Calculated properties

| Compound | Space group | Method | Cell volume per atom [A^3/atom] |
|---|---|---|---|
| CaGa2P2O7 | R32 | LDA | 14.1 |
| LuGeS | P4/nmm | r2SCAN+SOC | 19.6 |